## Sr$_3$Sc$_2$O$_6$ (No. 64)
HSE06 hybrid DFT results
mean atomic volume: 15.0 Å³ per atom

## Ti$_2$TaVN$_6$ (No. 115)
r2SCAN meta-GGA results
mean atomic volume: 10.7 Å³ per atom

## Cu$_2$Hg$_2$O$_5$ (No. 33)
r2SCAN+rVV10 results
mean atomic volume: 12.3 Å³ per atom

## MnRh3Sb4 (Pmna)
r2SCAN+rVV10 results
mean atomic volume: 19.4 Å³ per atom